Computed values

amorphous multicomponent oxide with In, Ga and Zn cations in a mole ratio of 1:4:1, Ga atom (bonded to 5 O; 2.83 Å from the defect) at interstitial H (charge -1; as a hydroxyl; nearest metals Zn at 2.4 Å, Ga at 2.4 Å, Ga at 2.4 Å, Ga at 2.5 Å and Ga at 2.7 Å)
functional: r2SCAN meta-GGA
remark: such values missed their lab check; a learned potential made the glass; metals trap two of the electrons, and in HSE06 such forms are almost never as stable as charge +1; includes a lasting rearrangement of the glass
⁷¹Ga NMR quadrupolar coupling parameter C_Q: 12.0 MHz
EFG tensor asymmetry: 0.71

non-crystalline Ga-Zn oxide of metal composition Ga:Zn = 1:1, Ga atom (bonded to 6 O; 2.95 Å from the defect) at interstitial H (charge -1; as H on metal; nearest metals Ga at 1.6 Å, Zn at 2.1 Å, Ga at 2.9 Å, Zn at 3.0 Å and Zn at 3.3 Å)
functional: LAK on r2SCAN geometries
remark: such values missed their lab check; a learned potential made the glass; usually not the lowest form at this charge
⁷¹Ga NMR quadrupolar coupling parameter C_Q: 13.6 MHz